First-principles data

KCe2Br6 (C2/m) by r2SCAN+U => net magnetic moment μ 0.33 μ_B/atom
CoRh2Se2 (Ibam) by r²SCAN => net magnetic moment μ 0.00 μ_B/atom
InNbF5 (No. 74) by r²SCAN => net magnetic moment μ 0.00 μ_B/atom
Sr4MgRh3O12 (No. 229) by r²SCAN => net magnetic moment μ 0.31 μ_B/atom
YbS2Cl2 (No. 2) by r2SCAN+rVV10 => net magnetic moment μ 0.07 μ_B/atom
BaMgAgAl2 (No. 44) by r²SCAN => net magnetic moment μ 0.06 μ_B/atom
Ca122 (No. 139) by r²SCAN => net magnetic moment μ 0.00 μ_B/atom
Ta4FeNi (I422) by r²SCAN => net magnetic moment μ 0.00 μ_B/atom
Zr3RhGa3Ge2 (No. 189) by r²SCAN => net magnetic moment μ 0.05 μ_B/atom
MnFe2Te3 (No. 11) by r2SCAN+rVV10 => net magnetic moment μ 0.00 μ_B/atom
NiIn(BO3)2 (No. 2) by r2SCAN+U => net magnetic moment μ 0.00 μ_B/atom
Ca2TiMoO6 (No. 2) by r2SCAN+U => net magnetic moment μ 0.00 μ_B/atom